1. NH3* → NH2* + H* on Ru(10-15) precovered with 1.2 dmpd nm⁻², 1.69 nm² cell, dmpd: 2,4-dimethylpentadienyl: harmonic transition-state theory on optB88-vdW//rev-vdW-DF2 (remark: the same calculation in rev-vdW-DF2 missed its lab check on clean surfaces' barriers) base-10 logarithm of the forward reaction rate constant in s⁻¹ at 200 °C 3.9, base-10 logarithm of the forward reaction rate constant in s⁻¹ at 300 °C 5.4, base-10 logarithm of the forward reaction rate constant in s⁻¹ at 400 °C 6.4, base-10 logarithm of the per-site reverse rate constant in s⁻¹ at 300 °C and unit coverages 0.2
2. reaction Al(C2H5)(EtCp)* → Al(C2H5)* + (EtCp)* on Al/Ru-terminated RuAl(110): harmonic transition-state theory on r2SCAN+rVV10//rev-vdW-DF2 (remark: the same calculation in rev-vdW-DF2 missed its lab check on barriers; an adsorbate's ring lies on the surface, and has nearly left its metal; the slab's lower magnetic state isn't used) base-10 logarithm of the forward reaction rate constant in s⁻¹ at 200 °C 9.7, base-10 logarithm of the forward reaction rate constant in s⁻¹ at 300 °C 10.4, base-10 logarithm of the forward reaction rate constant in s⁻¹ at 400 °C 10.8
3. surface step CoH(PF3)4(ads) → CoH(PF3)3(ads) + PF3(ads) on Co/Si-terminated CoSi(100) with a preadsorbed I coverage of 3.8 nm⁻², 1.56 nm² cell: harmonic transition-state theory on RPBE//rev-vdW-DF2 (remark: the search may have missed a lower arrangement of the layer; may be too fast, as any rise to the separated fragments isn't counted; the reactant is unbound in this method, so this means little) base-10 logarithm of the forward reaction rate constant in s⁻¹ at 200 °C -15.0, base-10 logarithm of the forward reaction rate constant in s⁻¹ at 300 °C -10.2, base-10 logarithm of the forward reaction rate constant in s⁻¹ at 400 °C -6.9
4. reaction TiCp2* + H* → Ti(Cp)* + CpH* on Si/Ti-terminated C54-TiSi2(131) (axes a < b < c): harmonic transition-state theory on rev-vdW-DF2 (remark: this method missed its lab check on barriers; an adsorbate's ring lies on the surface, and has nearly left its metal; only an estimate, as no saddle converged) log10 of the site-normalized forward rate constant in s⁻¹ at unit coverages, 200 °C -8.0, log10 of the site-normalized forward rate constant in s⁻¹ at unit coverages, 300 °C -4.2, log10 of the site-normalized forward rate constant in s⁻¹ at unit coverages, 400 °C -1.5
5. Al–Cl bond cleavage in Al(N(CH3)2)Cl* to give Al(N(CH3)2)* and Cl* on Al-terminated NiAl(100): harmonic transition-state theory on rev-vdW-DF2 (remark: this method missed its lab check on barriers) base-10 logarithm of the forward reaction rate constant in s⁻¹ at 200 °C 6.9, base-10 logarithm of the forward reaction rate constant in s⁻¹ at 300 °C 7.8, base-10 logarithm of the forward reaction rate constant in s⁻¹ at 400 °C 8.4, base-10 logarithm of the per-site reverse rate constant in s⁻¹ at 300 °C and unit coverages 7.7
6. reaction RhCp(CO)2* → Rh(CO)2* + (Cp)* on Rh(211) precovered with 7.9 NH per nm², 1.78 nm² cell: harmonic transition-state theory on rev-vdW-DF2 (remark: this method missed its lab check on clean surfaces' barriers; an adsorbate's ring lies on the surface, and has nearly left its metal; may be too fast, as any rise to the separated fragments isn't counted) base-10 logarithm of the forward reaction rate constant in s⁻¹ at 200 °C 1.8, base-10 logarithm of the forward reaction rate constant in s⁻¹ at 300 °C 3.7, base-10 logarithm of the forward reaction rate constant in s⁻¹ at 400 °C 5.1
7. the reaction CoCl2* + Si* → CoCl* + SiCl* on Co/Si-terminated CoSi2(110): harmonic transition-state theory on rev-vdW-DF2 (remark: this method missed its lab check on barriers; the saddle is only one stage's, and another may be higher; DFT didn't follow the whole path) log10 of the site-normalized forward rate constant in s⁻¹ at unit coverages, 200 °C 8.3, log10 of the site-normalized forward rate constant in s⁻¹ at unit coverages, 300 °C 9.1, log10 of the site-normalized forward rate constant in s⁻¹ at unit coverages, 400 °C 9.6, base-10 logarithm of the per-site reverse rate constant in s⁻¹ at 300 °C and unit coverages -3.1
8. the reaction SiI* + H* → HI* + Si* on Si-terminated HfSi(210) (axes b < c < a): harmonic transition-state theory on optB88-vdW//rev-vdW-DF2 (remark: the same calculation in rev-vdW-DF2 missed its lab check on barriers; the path's real top is probably higher; only an estimate, as no saddle converged) log10 of the site-normalized forward rate constant in s⁻¹ at unit coverages, 200 °C 0.7, log10 of the site-normalized forward rate constant in s⁻¹ at unit coverages, 300 °C 2.9, log10 of the site-normalized forward rate constant in s⁻¹ at unit coverages, 400 °C 4.5, base-10 logarithm of the per-site reverse rate constant in s⁻¹ at 300 °C and unit coverages 11.1